The (111) surface of orthorhombic nickel monoboride (NiB) in No. 63 was studied in r2SCAN, where its ΔE_H* (functional used in this run) equals -0.36 eV.

Within r2SCAN, the (001) surface of HfTiN2 in I41/amd is found to have a ΔE_H* (functional used in this run) of -0.48 eV.

Within r2SCAN, the (101̄4) surface of rhombohedral Ac2 Bi1 Te1 in No. 166 is found to have a ΔE_H* (functional used in this run) of 0.05 eV, an adsorption energy of CO calculated with this run's functional of -0.63 eV and a ΔE_H* − ΔE_CO* using the same functional as the try of 0.68 eV.